compound & case & functional & remark & Mo 3d5/2 BE (vs. E$_{F}$, one-point calibration to experiment) [eV] & Mo 3d5/2 chemical shift referenced to the substrate's own Mo 3d5/2 line [eV] & Mo 3d5/2 core-level shift excluding final-state screening, relative to the same line of the substrate [eV] & final-state (screening) contribution to the Mo 3d5/2 binding energy shift from the substrate line [eV] \\
\hline
bare Mo(110) & surface Mo atom (bonded to 10 Mo, and to O and C of the adsorbate; level with the adsorbate-free surface's top heavy atom; one of 3 alike) beside intact adsorbed tricarbonyl(1,3-cyclohexadiene)ruthenium, coverage 0.89 per nm² & r²SCAN ΔSCF on r²SCAN+rVV10 geometries & its lab check passed, but had no case like this & 227.86 & -0.04 & 0.05 & -0.09 \\